With r2SCAN+rVV10, we obtain for one Pt atom on free-standing pristine monolayer MoS$_2$ in the 1H phase, under 4% biaxial tension (relaxed adsorption geometry) a Q$_B$(Pt) of 0.09 e, a Hirshfeld moment on Pt of 0.00 μ_B, a net spin moment of 0 μ_B, a nearest-neighbour Pt–S distance of 2.30 Å and a nearest-neighbour Pt–Mo distance of 2.65 Å. Calculations on gaseous Rh(PMe3) (name: (trimethylphosphine)rhodium) with ωB97X-D3(BJ) yield an internuclear separation R(Rh–P) of 2.160 Å. Calculations on gaseous IrMeCl3⁺ (singlet, cation of: trichloro(methyl)iridium) with ωB97X-D3(BJ) yield an internuclear separation R(Ir–C) of 2.032 Å, an iridium–chlorine distance (centre to ligand) of 2.136 Å, a ∠C–Ir–Cl of 99 degrees and an angle between two Ir–Cl bonds of 118 degrees. With r²SCAN, we obtain for an N vacancy with added 2 H near the interface of Si3N4 on Si(001) (0.1 Å into the Si from interface 1) (remark: one site in one model; the same calculation in HSE06 missed its lab check) a +1/0 CTL with respect to the VBM of Si of 0.22 eV. With r²SCAN, we obtain for an added hydrogen atom in amorphous Ta$_4$N$_5$ (in one cell, at the most stable site, with nearby atoms Ta 1.89, Ta 1.89, Ta 2.02, N 2.12 Å away, without zero-point energy) (remark: not checked against measurements; a learned potential made the glass) a lowest site solution energy per atom referenced to gaseous H$_2$ of -0.48 eV. With r2SCAN molecular dynamics, we obtain for one impact of a neutral 25 eV Ar atom on initially clean buckled-dimer Si(100)-p(2×2) with 13.5 F atoms added per nm² (incident at 90° to the surface plane, undeflected path 0.72 Å from F and 1.81 Å from Si, respectively 1.0 Å above and 0.2 Å below the highest host atom, depth positive below that atom, target temperature 0 K) (remark: one trajectory, not a mean) a depth of the projectile at t = 1.2 fs of -4.15 Å, a depth of the projectile at t = 7.1 fs of -3.50 Å, a depth of the projectile at t = 13.1 fs of -2.85 Å, a depth of the projectile at t = 19.6 fs of -2.21 Å, a depth of the projectile at t = 21.1 fs of -2.09 Å and a depth of the projectile at t = 30.2 fs of -1.57 Å. With DD-PBE0 on HSE06 geometries, we obtain for C on N's site next to a vacancy of Al in wurtzite AlN (P63mc) (charge -1, spin 1/2, about Cs symmetry, nucleus: N with 3 Al at 1.87 to 1.89 Å, with the most spin) (remark: this charge is never the stable one) a ¹⁴N isotropic hyperfine coupling constant of 29.6 MHz, an axial part b of the ¹⁴N hyperfine interaction (A∥ = a$_{iso}$ + 2b) of 36.1 MHz, a ¹⁴N quadrupole coupling constant e²qQ/h of 5.25 MHz and a spin-up minus spin-down electron count in the atom's Voronoi cell of 0.790 electrons. Calculations on an O atom (bonded to 2 In, 1 Ga and 1 Zn; 3.54 Å from the defect) at an O vacancy (charge 0; the missing O was bonded to 2 In and 1 Ga; nearest metals In at 1.7 Å, In at 1.8 Å, Ga at 2.4 Å, Ga at 3.5 Å and In at 3.7 Å) in amorphous phase of InGaZnO$_4$ (270 K/ps quench) with LAK on r2SCAN geometries (remark: such values missed their lab check; a learned potential made the glass; includes a lasting rearrangement of the glass) yield an electric quadrupole coupling constant C_Q of the O-17 nucleus of 2.37 MHz. Calculations on the reaction Si-N + HBr → Si-Br + H-N of one molecule with one Si-N bond in a-Si$_2$N$_2$O (attack at Si bearing 1 O and 3 N, one 1.76 Å bond chosen as representative, leaving N attached to 3 Si with its other bonds 134° and 139° from it) with r2SCAN+rVV10 (remark: a learned potential made the glass; the molecule splits at another bond first) yield a theoretical cell bandgap at the Γ point after the reaction of 4.03 eV. With rev-vdW-DF2, we obtain for the reaction Al(N(CH3)2)(Cp)* → Al(Cp)* + N(CH3)2* on Al-terminated Al3Ta(110) (remark: this method puts whole depositions too far uphill) a reaction energy with each species adsorbed separately of 0.42 eV. With rev-vdW-DF2, we obtain for the transition state for diffusion of H into the Si-terminated tetragonal MoSi2(112) surface (1.2 H atoms/nm², between its most stable site on the surface and that up to 2.15 Å deep) a signed vertical distance of H above the clean slab's top atoms of -1.78 Å, a distance between H and the closest Si atom of 1.64 Å, a distance between H and the closest Mo atom of 1.73 Å and a Bader effective charge of H of -0.64 e. With RPBE ΔSCF on r2SCAN+rVV10 geometries, we obtain for a surface Co atom (bonded to 7 Si, and to Cl and Mo of the adsorbate; 0.4 Å below the adsorbate-free surface's top heavy atom) beside reacted MoCl5 (split into Cl3Mo (on Co and Si), Cl (on Co and Si) and Cl (on Si)) on pristine CoSi$_2$(111) terminated by a complete Si–Co–Si triple layer (at a coverage of 0.91/nm²) (remark: its lab check passed, but had no case like this; its calibration, in a metal, may not carry over; other products may be lower) an E$_B$(Co 2p3/2) (E$_F$ = 0, calibrated to one experimental line) of 778.44 eV. With ωB97M-V//r2SCAN+rVV10, we obtain for the etch step (*O)2Si(OH)2 + HF(g) → (*O)SiF(OH)2 + *OH (HF breaking the Si-O back bond) on α-quartz SiO2(0001) with 9.7 geminal silanols per nm² (1.44 nm² cell) (remark: r2SCAN+rVV10 missed its lab check on barriers) a ΔE‡ relative to the adsorbed state of 1.59 eV, a transition state energy with respect to the separated reactants of 1.13 eV and a reverse reaction barrier of 1.07 eV. Calculations on the gas-phase dissociative electron attachment e⁻ + SnH(NH2)3 → Sn(NH2)3⁻ + H with r2SCAN-D4//ωB97X-D3(BJ) (remark: not checked against measurements) yield a thermochemical threshold E$_{th}$(0 K) of 0.90 eV. Calculations on [Pb(NH$_3$)$_3$(H$_2$O)$_2$]²⁺(aq) (roughly square pyramidal, singlet) with B3LYP-D4/C-PCM with no outer waters yield an O–H bond length for the most positively charged H of 0.970 Å, a zero-point energy of 414.7 kJ mol⁻¹ and a coordination number of lead of 5. With r2SCAN-D4//ωB97X-D3(BJ), we obtain for the encounter complex in the gas-phase protolytic reaction of HfF$_4$ with N$_2$H$_4$ yielding Hf(NH$_2$NH)F$_3$ and HF (singlet state) (remark: not checked against measurements) an enthalpy relative to the separated reactants at 298 K of -105.5 kJ mol⁻¹. With PBEsol ΔSCF on r2SCAN+rVV10 geometries, we obtain for a surface Mo atom (bonded to 10 Mo, and to O and Si of the adsorbate; 0.2 Å above the adsorbate-free surface's top heavy atom) beside reacted Si(nPr)(OMe)3 (split into C5H13O2Si (on Mo) and CH3O (on Mo)) on adsorbate-free Mo(110) (at a coverage of 0.65/nm²) (remark: its lab check passed, but had no case like this; other products may be lower) an E$_B$(Mo 3d5/2) (E$_F$ = 0, calibrated to one experimental line) of 227.83 eV and a Mo 3d5/2 relative binding energy (substrate line set to zero) of -0.06 eV. With PBEsol + dilute-defect thermodynamics with r2SCAN vibrations, we obtain for an Al vacancy defect (Vac$_\text{Al}$) in tetragonal niobium trialuminide (I4/mmm, no. 139) (Strukturbericht D022, Wyckoff position of multiplicity 4, point symmetry -4m2) (remark: the same calculation in r2SCAN missed its lab check on diffusion in compounds) a log10 c$_{eq}$ (per lattice site) at 400 °C, stoichiometric composition of -17.1, a log₁₀ of the thermal-equilibrium defect concentration per lattice site at 400 °C for an 0.2 at.% Al excess of -20.4 and a log₁₀ of the thermal-equilibrium defect concentration per lattice site at 400 °C for an 0.2 at.% Nb excess of -14.7. Calculations on Ta2V3Si (P63/mmc) (r2SCAN structure) with PBEsol yield a Sharvin conductance per unit area through the (0001) plane of 0.710 ×10¹⁵ S/m², a Sharvin conductance per unit area through the (10$\bar{1}$0) plane of 0.556 ×10¹⁵ S/m², a Sharvin conductance per unit area through the (11$\bar{2}$0) plane of 0.570 ×10¹⁵ S/m² and a Sharvin conductance per unit area through the (10$\bar{1}$1) plane of 0.617 ×10¹⁵ S/m². Calculations on the reaction HF(g) → HF(surface, split or whole) on hydroxylated monoclinic-phase HfO$_2$($\bar{1}$11) with 2.3 terminal OH/nm² and 2.3 bridging OH/nm², after adsorbing 3.1 HF/nm² (1.31 nm² slab cell) with rev-vdW-DF2//r2SCAN+rVV10 (remark: not checked against measurements) yield an average ΔE of reaction over the coverage range from zero to the present coverage of -1.64 eV and a coverage-averaged reaction energy, 1.5 nm⁻² → this coverage of -1.58 eV. With ωB97M-V/C-PCM//B3LYP-D4, we obtain for HCl-mediated Ge–Si bond scission in the SiGe model cluster GeH$_2$(SiH$_3$)-SiH$_3$ in water (3 additional explicit water molecules, 1 M preassociated etchant, direct pathway without adduct formation) (remark: this method missed its lab check; the change with temperature is unreliable; ωB97M-V's barriers for Ge and SiGe are far above those from measured etch rates) a lg(k/s⁻¹) per bond from Eyring theory at 80 °C and c(preassociated etchant) = 1 mol/L of -12.2. Calculations on Co-doped tetragonal (P42/nmc) ZrO$_2$ with Co on 6.25% of cation sites and compensating vacancies on 3.12% of O sites (cell and ions relaxed to zero stress, single Zr$_{30}$Co$_2$O$_{62}$ SQS cell) with r²SCAN (remark: not checked against measurements) yield a pseudocubic lattice parameter, shortest axis of 5.090 Å, a middle pseudocubic lattice parameter of 5.095 Å and a longest pseudocubic lattice parameter of 5.188 Å. Calculations on the gas-phase reaction MoF5(NHMe) → MoF5 + NHMe with ωB97M(2)//PBE0-D3(BJ) (remark: not checked against measurements) yield a bond strength as the dissociation enthalpy at T = 298 K of 225.2 kJ mol⁻¹. Calculations on LuOs2Si2 (I4/mmm) (averaged over orientations, single crystal with fully diffuse surfaces) with r2SCAN+SOC + a Boltzmann size-effect model (remark: not checked against measurements; its bulk resistivity comes from a calculation that missed its lab check) yield an electrical resistivity at T = 295 K for a square cross-section interconnect line with 5 nm width of 50.3 micro-ohm cm, an electrical resistivity at T = 295 K for a square cross-section interconnect line with 10 nm width of 37.4 micro-ohm cm, an electrical resistivity at T = 295 K for a square cross-section interconnect line with 20 nm width of 31.1 micro-ohm cm and an electrical resistivity at T = 295 K for a square cross-section interconnect line with 50 nm width of 27.6 micro-ohm cm.